Simulation summary

Q: What does PBEsol on HSE06 geometries give for a defect pair of a gallium monovacancy and a manganese atom occupying a gallium lattice site in alpha-gallium nitride (charge +1, spin 2, about C1 symmetry, nucleus: Mn with 4 N at 1.68 to 1.86 Å, part of the defect and with the most spin) (remark: not checked against measurements; a state with opposed spins is lower; the ground state is unsure)?
A: The nuclear quadrupole coupling constant of ⁵⁵Mn is -25.3 MHz.